Simulation summary

compound  space group  case  theory  remark  result  experiment
Sc4S3  Cmmm  -  r2SCAN+rVV10  -  volume 19.0 Å³ per atom  -
Ti8CN2  C2/m  -  r²SCAN  -  bulk modulus 167 GPa  -
chalcopyrite AGSe  I-42d  -  r2SCANh  -  net magnetic moment 0.00 μB per atom  -
gahnite (zinc aluminate)  -  -  r2SCAN+U  -  formation energy -2.98 eV per atom  formation enthalpy -493.6 kcal/mol (gahnite, 298 K)
Bi4Te3Se3  R3m  (10-17) face  r2SCAN+rVV10  -  surface energy 0.48 J/m²  -
Y4HfN5  C2/m  (3 1 -2) face, slab: large  the study of adsorption in BEEF-vdW (on RPBE's structures)  -  spread of the adsorption energy of H over BEEF-vdW's ensemble 0.22 eV  -
Li2Rh2C  P4/mmm  -  r²SCAN  -  net magnetic moment 0.00 μB per atom  -
BaV3O8  P21/m  -  HSE06  -  theoretical least direct gap 3.00 eV  -
AgTe5  P-1  -  optB86b-vdW  -  density 6.77 g/cm³; energy above competing phases 86 meV/atom; states at Fermi level 0.47 per eV per atom  -
Pb15IrTe24  P1  -  r2SCAN+rVV10  -  formation energy -0.28 eV per atom  -
K5CuSb2  R-3m  (10-11) face  r²SCAN  -  surface energy 0.26 J/m²  -
Mg2MnGa3  Cmcm  (1 1 0) face  r²SCAN  -  work function 3.92 eV  -
TiO2-II  Pbcn  -  G0W0 with the Bethe-Salpeter equation (from r2SCAN)  -  energy of the lowest direct exciton by G0W0 and the Bethe-Salpeter equation 3.84 eV; theoretical binding energy of the exciton that the optical gap counts 0.46 eV  -
Ba16PrAg8Sc7O32  I4/mmm  -  r²SCAN  -  volume 18.4 Å³ per atom  -
TcNi2  Immm  -  r²SCAN  -  mean energy of a set of vacancies 1.78 eV  -
La2SbCl2  P-3m1  -  r2SCAN+rVV10  -  net magnetic moment 0.00 μB per atom  -
Cu2In2SeS3  C2  -  the study of doping limits (r2SCAN+rVV10, against HSE06's band edges)  -  n-type doping limit below the conduction-band bottom -0.19 eV; p-type doping limit above the valence-band top -0.20 eV  -
Mg17Zn9MoO27  R3m  -  r²SCAN  -  formation energy -2.38 eV per atom  -
Sc3SbSe2  P-3m1  -  r2SCAN+rVV10  -  formation energy -1.59 eV per atom  -
SrBeSbH  P3m1  -  r2SCAN+rVV10  -  volume 18.9 Å³ per atom  -
Mg3Si4O10(O2)  Cc  -  r2SCAN+rVV10  -  bulk modulus 71 GPa  -
Sc5Se8  C2/m  -  r2SCAN+rVV10  -  formation energy -1.82 eV per atom  -
SrPo  Fm-3m  -  derived from r2SCAN, and from the RPA on the lowest face (on RPBE's orbitals, with r2SCAN's relaxation)  -  Griffith toughness by the RPA 0.196 MPa √m  -
LaAsTe  Pnma  -  r2SCAN+rVV10  -  bulk modulus 64 GPa  -
TmFe2B2  I4/mmm  -  r²SCAN  4f moments left out  largest atomic moment 1.85 μB; magnetisation 0.68 T; size of the spin polarisation at Fermi level 31 %; lead of parallel spins over the best other order 9 meV per magnetic atom  -
Ag2(ClO4)(SCN)  C2/c  lithium in an interstitial position  r2SCAN, against HSE06's band edges  -  defect's donor level, below the conduction-band bottom 1.91 eV; defect's acceptor level, above the valence-band top 2.14 eV; defect's deepest level, from the nearer band edge 1.91 eV  -
Ca3MoO6  R-3  aluminum in an interstitial position  r2SCAN, against HSE06's band edges  -  defect's deepest level, from the nearer band edge 1.29 eV  -
Cs2CdTe2  Ibam  (0 1 0) face  r2SCAN+rVV10  -  surface energy 0.17 J/m²  -
LaMg3Mn2O8  Amm2  (1 0 0) face  r²SCAN  perhaps lowered by a distortion  surface energy 0.34 J/m²  -
Cu4GaAl7O16  P2/m  -  r2SCAN+U  -  largest atomic moment 0.75 μB; magnetisation 0.00 T; lead of parallel spins over the best other order -4 meV per magnetic atom  -
Li4Mn3V3Sb2O16  P1  -  r2SCAN+U  -  density 4.76 g/cm³; energy above competing phases 42 meV/atom  -
AlGeTe3  R-3  carriers: holes  HSE06 with spin-orbit coupling where it matters, at 300 K  -  density-of-states mass of the holes in HSE06 0.85 mₑ  -